Simulation summary

According to r2SCAN's bands fitted to HSE06's (with spin-orbit coupling), ordered MgTe0.5Se0.5 in R3m, rhombohedral has an input bandgap (HSE06+SOC) of 2.34 eV.

According to r2SCAN, a (001)-oriented surface of HfCuSiAs in P4/nmm, tetragonal has a surface energy γ of 1.45 J/m2.

According to perturbation theory (r2SCAN), CdInSbTe in Pca21 (temperature: 600, bands: hse06, carriers: holes, doping: 19) has an ε_∞ (AMSET input) of 10.0.

According to r2SCAN, the (110) surface of SrSmCoO4 in I4mm (no spin) has a surface energy γ of 1.38 J/m2.

At the r2SCAN+rVV10 level, the (0001) surface of Ba2N in R-3m shows a work function φ of 3.18 eV.

According to r2SCAN+U, Dy2MnTcO6 in P21/c, monoclinic (remark: 4f moments left out) has a max. atomic moment of 4.12 μB, a J_s of 0.20 T and a ferromagnetic stabilization energy relative to the lowest competing magnetic order of -101 meV per magnetic atom.

At the r2SCAN level, a (010)-oriented surface of Mg2MnPd6 in Pnma, orthorhombic shows a surface energy γ of 1.45 J/m2.

At the Boltzmann equation in r2SCAN level, Ca2Al2O5 in Ima2, orthorhombic shows an off-diagonal fraction κ_OD/κ_L at room temperature (BTE, r2SCAN) of 16.13 %, a lattice thermal conductivity anisotropy κ_max/κ_min at room temperature (r2SCAN) of 1.33, a smallest principal value of the lattice thermal conductivity tensor at room temperature calculated with the r²SCAN functional of 4.67 W m-1 K-1, a mean relative phonon linewidth at room temperature (r2SCAN) of 3.3 % and an average lattice thermal conductivity at room temperature from the Boltzmann transport equation with r2SCAN of 5.46 W m-1 K-1.